{"compound": "Mn3Sn", "space_group": "Pm-3m", "method": "HISS", "remark": "not the ground state; without LO-TO splitting", "highest Γ-point phonon frequency [1/cm]": 190}
{"compound": "Cu2P2PbSr", "space_group": "P-3m1", "system": "on the lattice of SrPbCu2As2", "method": "MN12-SX", "calculated band gap E_g [eV]": 0.0}